{"compound": "Sn5Si4C3", "space_group": "Pm", "method": "r2SCAN", "ΔHf [eV per atom]": 0.50}
{"compound": "SrLa2S2F4", "space_group": "I4/mmm", "method": "r2SCAN", "ΔHf [eV per atom]": -3.74}
{"compound": "BaCaPCl", "space_group": "R3m", "method": "LDA", "remark": "doubtful: it includes the strain energy of another functional's geometry", "ΔHf [eV per atom]": -1.74}
{"compound": "NiOBr", "space_group": "Pmmn", "method": "BEEF-vdW", "ΔHf [eV per atom]": -0.60}
{"compound": "Mg-Pt-Al compound MgPt5Al4", "space_group": "P4/mmm", "method": "r2SCAN", "ΔHf [eV per atom]": -1.01}
{"compound": "Ti-Zn-Al compound Ti5Zn2Al", "space_group": "I4/mmm", "method": "HSE06", "ΔHf [eV per atom]": -0.22}
{"compound": "AtBr2F", "space_group": "Cmc21", "method": "rVV10", "ΔHf [eV per atom]": -0.85}
{"compound": "Ag-Pt compound Ag9Pt", "space_group": "Pmmm", "method": "r2SCAN+SOC", "ΔHf [eV per atom]": 0.00}
{"compound": "Lu2Ge2O5", "space_group": "P-3m1", "method": "PBEsol", "remark": "doubtful: it includes the strain energy of another functional's geometry", "ΔHf [eV per atom]": -2.20}
{"compound": "magnesium cadmium zinc oxide MgCdZn4O6", "space_group": "P3", "method": "r2SCAN", "remark": "doubtful: it includes the strain energy of another functional's geometry", "ΔHf [eV per atom]": -1.79}
{"compound": "indium titanium fluoride In2TiF6", "space_group": "P-3m1", "method": "PET-MAD-S 1.6 (machine-learned potential)", "ΔHf [eV per atom]": -2.90}
{"compound": "YScTa2O8", "space_group": "I-4", "method": "PBEsol", "ΔHf [eV per atom]": -3.28}